Calculated properties

[PBE] hexagonal boron nitride, [112̄0] axis strained uniaxially by -2.4%: electron effective mass = 0.53 electron masses
[PBE] Ti₃PtSi₄ (P2₁/m, no. 11), [100] axis strained uniaxially by -1.2%: lattice constant a = 6.633 Å, lattice constant b = 3.734 Å, lattice constant c = 9.665 Å, density = 6.262 g/cm³, mean distance to the nearest neighbour = 2.491 Å, shortest distance from Ti to its first shell of neighbours = 2.504 Å
[PBE] TlAsF₆ (thallium hexafluoroarsenate) (R3̄, no. 148) (remark: doubtful): volume = 19 Å³ per atom
[rVV10] Ge₂VSbS₅ (P3m1, no. 156): formation energy = -0.5 eV per atom
[r2SCAN] Pb₂ZrTiO₆ (PZT 50/50) (Fm3̄m, no. 225), under 5 GPa pressure: computed smallest direct gap = 2.917 eV
[r2SCAN+rVV10] MgZn3O4 (Cm) (remark: doubtful: it includes the strain energy of another functional's geometry): energy relative to the Cc order = -0.520 meV/atom
[PBEsol] ZrTi4N5 (C2/m), -3% uniaxial strain along [010]: longest distance from Ti to its first shell of neighbours = 2.214 Å, mean transverse strain = 0.759 %
[LDA] MnNi (R3̄m, no. 166), constrained to the MoNi lattice: magnetic moment = 1.8 μB per atom